Calculations on Sc4InAlN6 in C2/m with r²SCAN yield an E_form of -1.6 eV/atom.